Simulation summary

Calculations on Ti on Si's site at the 90° Shockley partial in Si [Fd-3m] (Burgers vector 1/6⟨112⟩, line along ⟨110⟩, glide plane (111), core structure: glide set, with the double-period reconstruction, one defect per 15.4 Å of line) with dielectric-dependent r2SCAN hybrid on r2SCAN geometries (remark: the same calculation in r2SCAN missed its lab check) yield a binding energy to the dislocation (positive if they attract, charge 0) of 0.98 eV.
Calculations on Cu on Si's site at the Si core of the basal 30° Shockley partial in SiC [P63mc] (4H polytype, Burgers vector 1/3⟨1-100⟩, line along ⟨11-20⟩, glide plane (0001), core structure: glide set, with its core atoms paired along the line, one defect per 12.3 Å of line) with r²SCAN (remark: this method missed its lab check in Si) yield a binding energy to the dislocation (positive if they attract, Fermi level 0.44 eV above the valence band) of 2.54 eV and a binding energy to the dislocation (positive if they attract, Fermi level 2.44 eV above the valence band) of 1.17 eV.